In experiments on unstrained LiBr (NaCl structure, Fm-3m), the band gap is 7.6 eV. LiBr [P63/mmc] (-3% biaxial strain in the (10-10) plane, other dimensions held) was studied in PBE0, where its calculated lowest direct bandgap equals 7.019 eV.
TiRe7 [P2/m] was studied in GGA-PBE, where its mean atomic volume equals 15 Å³/atom.
CsPbF3 [I4/mcm] was studied in GGA-PBE, where its calculated lowest direct bandgap equals 3.043 eV.
CdHgTe2 [P4/mmm] was studied in GGA-PBEsol, where its mean atomic volume equals 27 Å³/atom.
Within LDA, Hf₂PbBaO₆ [P4/mmm, #123] (-3% biaxial strain parallel to (001)) is found to have a strain energy per atom of 37.23 meV atom⁻¹ and a mean in-plane stress (negative in compression) of -15.39 GPa.
Within SCAN, Pb₂Y₂O₇ [Fd3̄m, #227] (remark: doubtful: it includes the strain energy of another functional's geometry) is found to have a ΔEf of -2.1 eV/atom.
Co₄B₃ [C2/c, #15] was studied in GGA-PBEsol, where its minimum distance from B to its nearest neighbors equals 1.864 Å and its maximum first-shell B–neighbour separation r_max equals 2.333 Å.
Within TASK, ordered Al₀.₅Ga₀.₅N [P3m1, #156] (uniaxial [11̄00] strain of -1%) is found to have an orientationally averaged effective hole mass (harmonic average) of 0.638 m₀.
ZrTi2SnS8 [C2/m] (+1.5% uniaxial strain along [100]) was studied in GFN1-xTB (tight binding) (remark: doubtful: it relaxed to a cell whose proportions differ from the given one's by over 8%), where its mean atomic volume equals 18 Å³/atom.
Within GGA-PBE, Ni₈V₆Be₁₅ [Fm3̄m, #225] is found to have a mean atomic volume of 10 Å³/atom.
Within GGA-PBE, Fe₂Sm₂TmSi₃ [Cmcm, #63] is found to have a ΔEf of -0.6 eV/atom.
Measurements on unstrained CoFe2O4 (inverse spinel, Fd-3m) find a saturation moment per atom of 0.529 μB (extrapolated to 0 K). Within GGA-PBE, CoFe2O4 [Fd-3m] (-1% biaxial strain in the (001) plane) is found to have a magnetization M of 0.7 μ_B/atom.
Nb₈Ag₂O₂₁ [C2/m, #12] was studied in LAK, where its conduction-band effective mass equals 1.74 m₀.
In experiments on unstrained BaO (phase not stated), the electron mass is 0.86 m_e (500 to 700 K, polaron, Hall mobility). BaO [P4/nmm] (on the lattice of PbO) was studied in LDA, where its conduction-band effective mass equals 0.43 m₀.
Within GGA-PBEsol, Nb₂BiAuO₆ [Pmm2, #25] is found to have a ΔEf of -1.9 eV/atom.
ordered PbS₀.₅Se₀.₅ [R3̄m, #166] (uniaxial [11̄00] strain of -1.5%) was studied in GGA-PBE, where its mean atomic volume equals 28 Å³/atom.